{"formula": "(101)-oriented alpha-cristobalite SiO2 with 4.9 Q3 Si-OH surface sites per nm²", "case": "band of the torsion of OH bonded to Zr (one mode per cell) at the reacting site after the step Zr-O-H* + HfCl4 → Zr-O-HfCl3* + HCl (earlier: ZrCl4 binds at O-H and loses Cl as HCl, then H2O replaces the grafted group's Cl with OH, releasing HCl (three times)), supercell cross-section 1.6 nm²", "xc": "PBEsol", "remark": "not checked against measurements; the product may have lower forms; less sure, as it couples to atoms that were held", "infrared intensity (per cell, field normal to the surface) [km/mol]": 1.8}